- monolayer MoSe2 on Pd(100): r2SCAN+rVV10 with HSE06 band edges (remark: this method failed a lab check: a barrier's change between two contacts, against spectra) electron barrier 1.00 eV, hole barrier 0.805 eV
- Fd-3m Bi2Ir2O7(111) on P-3m1 MgBr2(0001): r2SCAN+rVV10 with HSE06 band edges (remark: this method failed a lab check: a barrier's change between two metals on one substrate) electron barrier 0.633 eV, hole barrier 4.83 eV
- PtTe₂(0001) contact on Ta₃N₅(001): r2SCAN+rVV10 with HSE06 band edges (remark: this method failed a lab check: a barrier's change between two metals on one substrate) electron barrier 1.53 eV, hole barrier 0.710 eV
- NbSe₃(001) contact on Sr₂Sn(100): r2SCAN+rVV10 with HSE06 band edges (remark: this method failed a lab check: a barrier's change between two metals on one substrate) electron barrier 0.506 eV, hole barrier 0.0216 eV
- Pm-3m TiRu(100) on P-4m2 AlInAs2(100) [zincblende (110)], fit 3: r2SCAN+rVV10 with HSE06 band edges (remark: this method failed a lab check: a barrier's change between two metals on one substrate) electron barrier 0.635 eV, hole barrier 0.763 eV
- Nb₅Se₄(100) contact on RhF₃(10-14): r2SCAN+rVV10 with HSE06 band edges (remark: this method failed a lab check: a barrier's change between two metals on one substrate) electron barrier 1.82 eV, hole barrier 1.38 eV
- C₄₉-TiSi₂/AlSb(110) stack: r2SCAN with HSE06 band edges (remark: this method failed a lab check: a barrier's change between two contacts on one III–V crystal; this method failed a lab check: a barrier's change between two nitrides or other such compounds on Si or Ge) electron barrier 0.759 eV, hole barrier 0.812 eV
- TiSi₂(001) [Cmcm] contact on BAsO₄(100): r2SCAN+rVV10 with HSE06 band edges (remark: this method failed a lab check: a barrier's change between two metals on one substrate) electron barrier 0.949 eV, hole barrier 5.80 eV